Calculations on Pt2Ni5 (space group C2/m) with hybrid DFT (HSE06) yield a net magnetic moment μ of 0.78 μ_B/atom.
Calculations on a neutral Cu-on-Au antisite (next to 8 Au and 2 Cu) in SrAu11Cu (space group P-1) (26-atom cell) with DFT (r2SCAN) (remark: doubtful) yield a D(E) averaged from about 0.4 eV below to about 0.4 eV above EF of 0.244 states/eV per atom.
With DFT (LDA), we obtain for the RaCoO6At(11-20) surface (space group P312) (10.4-Å-thick slab) an electron affinity (EA) of 5.24 eV.
Calculations on TiBi2 (space group I4/mcm) with MACE-MPA-0 (machine-learned potential) yield a ΔHf of -0.16 eV per atom.